At the MVS level, Li3Ga (Fm-3m) (-1.2% biaxial strain in the (110) plane) shows a DOS within ~0.2 eV of E$_{F}$ of 0.361 states/eV per atom and a mean Fermi velocity ⟨v$_{F}$⟩ of 8.888 10⁵ m/s.
At the r²SCAN level, ordered SrInAlTe$_{2.5}$Se$_{1.5}$ (P1) shows a mean high-frequency relative permittivity of 6.551 and an orientationally averaged refractive index in the long-wavelength limit of 2.559.
At the r2SCAN+D3(BJ) level, BaSrLu2Se6 (Cm) (remark: doubtful: it includes the strain energy of another functional's geometry) shows an E$_{f}$ of -1.92 eV per atom.
At the r²SCAN level, VNiPt2 (P4/mmm) shows a lowest zone-center optical phonon frequency (negative if imaginary) of 98.73 cm^-1.
According to PBEsol, orthorhombic dicadmium stannate (+0.75% axial strain in the [001] direction) has a calculated VBM–CBM gap of 0.47 eV.
According to HSE06, KVCl3 (P63/mmc) (remark: not the ground state) has a D$_{calc}$ of 2.471 g/cm3, a mean nearest-neighbour (NN) spacing of 2.691 Å, an a of 7.000 Å, a lattice constant c of 6.220 Å and a ⟨d$_{NN}$⟩ (K site, 12-fold coordination) of 3.626 Å. In the lab, it shows a = 6.9, c = 5.98 Å (hexagonal, CsNiCl3 type).
At the DD-RSH-CAM+SOC level, YGaO$_{3}$ (yttrium gallium oxide) (R32) shows a calculated direct band gap of 6.450 eV.
According to rVV10, BiGeSeTe$_{2}$ (C2) (+0.5% equibiaxial strain in (001)) has a mean atomic volume of 33.2 Å³/atom.